Calculated properties

Zn2SnGeN4 in Pc, biaxially strained by -1.5% in the (010) plane; PBE+D3; directional harmonic mean hole mass ⟨1/mh*⟩⁻¹ 0.331 m_e